CoCp(CO)2 adsorbed on hydroxylated bixbyite In2O3(111), with 3.4 bridging OH per nm², molecularly adsorbed at 0.56 per nm² by r²SCAN+rVV10 (remark: a bond of the surface opens) => closest bonding distance of adsorbate Co to surface In 2.84 Å, closest bonding distance of adsorbate O to surface In 2.25 Å, closest bonding distance of adsorbate C to surface O 1.41 Å, largest change in Co–C bond distance upon adsorption 0.124 Å, largest change in C–O bond distance upon adsorption 0.090 Å, largest change in d(C–C) from the free to the adsorbed molecule -0.014 Å